First-principles data

At the DFT (PBE) level, the (001) facet of NaSb [#14] (16.7 Å film) shows a surface energy of 0.18 J m-2.